With DFT (r2SCAN), we obtain for V<sub>5</sub>Ga<sub>2</sub>Si in I4/mcm, tetragonal a mean Bader atomic volume of vanadium of 11.8 Å^3, a mean Bader atomic volume of gallium of 16.3 Å^3 and a mean Bader atomic volume of silicon of 18.9 Å^3.
With DFT (r2SCAN), we obtain for monoclinic wolframite-type CuWO<sub>4</sub> an n-type DOS effective mass of 8.2 m_0, a N<sub>c</sub> at 300 K of 5.8e+20 cm⁻³, a splitting between the lowest CB and the next like-spin CB of 0.00 eV, a hole effective mass of 2.8 m_0, a m<sub>dh</sub>* of 6.8 m_0 and a N<sub>v</sub> at 300 K of 4.5e+20 cm⁻³.
Calculations on Y<sub>3</sub>Ag<sub>4</sub> in I4/mmm, tetragonal with DFT (r2SCAN) yield a plasma energy of 3.22 eV, a root-mean-square Fermi velocity of 4.51 ×10⁵ m/s, a ρ<sub>0</sub> × λ of 23.6 ×10⁻¹⁶ Ω m², a lowest free-carrier plasma energy of 2.03 eV, a max. plasma freq. of 3.68 eV and a ρ × λ (best axis) of 18.6 ×10⁻¹⁶ Ω m².
Calculations on La<sub>6</sub>HfO<sub>12</sub> in R-3, rhombohedral with DFT (r2SCAN) yield a La 5d orbital occupancy per atom of 1.1, an occupied La 5d band centre relative to E<sub>F</sub> of -1.97 eV, a La 4f orbital occupancy per atom of 0.2, an occupied La 4f band centre relative to E<sub>F</sub> of -1.07 eV, a Hf 5d orbital occupancy per atom of 1.7 and an occupied Hf 5d band centre relative to E<sub>F</sub> of -2.28 eV.
Calculations on ordered Hf<sub>0.75</sub>Ti<sub>0.25</sub>Rh in P4/mmm, tetragonal with DFT (r2SCAN) yield a R(450 nm) of 38 %, a R(550 nm) of 37 %, a R(633 nm) of 49 % and a R(650 nm) of 50 %.
With DFT (r2SCAN), we obtain for Ni2Rh2GeSi in Pmc21 a mean imaginary part of the interband dielectric function from 800 to 2500 nm of 33.
Calculations on skutterudite NdPt<sub>4</sub>Ge<sub>12</sub> with DFT (r2SCAN) yield a wavelength of the dip in reflectivity of 560 nm and a R<sub>min</sub> at the reflectivity dip of 44 %.
Calculations on MgZr<sub>2</sub>Mn in P4/mmm, tetragonal with DFT (r2SCAN) yield a Zr 4d orbital occupancy per atom of 3.4, an occupied Zr 4d band centre relative to E<sub>F</sub> of -1.58 eV, a Mn 3d orbital occupancy per atom of 5.5 and an occupied Mn 3d band centre relative to E<sub>F</sub> of -2.85 eV.